At the HSE06 level, rhombohedral Na4Mn3CrSe8 (#166) shows a computed VBM–CBM gap of 0.00 eV.